Ga2SnTe (I-42d) (pair: Sn Te) was studied in PET-MAD, in a cluster expansion on structures that the potential relaxed and DFT didn't (remark: not scaled to DFT), where its ordering energy from an MLIP-based cluster expansion, scaled to DFT equals 46 meV atom⁻¹.